Simulation summary

According to r2SCAN+rVV10, MgCp2 adsorbed on hydroxylated α-Al2O3(0001), with 15.3 bridging OH per nm² (coverage 0.73 per nm², intact) (remark: partly dissociated, with a bond stretched by over 18%) has a shortest Mg(adsorbate)-O(surface) bond length of 2.09 Å, a largest Mg-C bond length change upon adsorption of 2.129 Å and a largest C-C bond length change upon adsorption of -0.025 Å.